{"compound": "cubic CoSi", "space_group": "P2_13", "system": "cobalt atoms randomly occupying silicon lattice sites, defect site fraction 3.1/100 overall, 6% on Si sites, spin-polarized with FM initial guess", "method": "PBEsol", "rms displacement u_rms of atoms from their lattice sites [Å]": 0.06, "maximum principal strain across cells, referenced to the volume-matched perfect crystal, with an uncertainty of up to 2 percentage points [%]": 0.4}